Simulation summary

When the point defect Zn_C in 3C-SiC (defect charge +1, spin moment 3 μB, phonon-electron scattering not included) is calculated with HSE06 (partly with r2SCAN force constants) + T-matrix and Boltzmann transport (remark: the same calculation in r2SCAN missed its lab check on dopants that give free carriers; the defect's scattering is probably a little low; leaves out scattering by the defect's spin or reorientation; may not be converged in the phonon mesh; from a small supercell, whose images affect the defect strongly), the defect concentration at which κ_latt(300 K) is 10% below its defect-free value is 2.2e+18 per cm³ and the defect concentration at which κ_latt(300 K) is 50% below its defect-free value is 5.2e+19 per cm³.